Hf4Pd(110) slab (I4/mmm, tetragonal), 9.0 Å thick film by PBEsol → surface energy 1.83 J/m2
Gd2Si2O7(010) slab (P21/c, monoclinic), 11.0 Å thick film by PBEsol → surface energy 1.01 J/m2
Y2NiSi2(010) slab (C2/m, monoclinic), 8.3 Å thick film by r²SCAN → surface energy 1.73 J/m2
BaSr2RhO5(010) slab (Immm, orthorhombic), 11.9 Å thick film by r²SCAN → surface energy 1.42 J/m2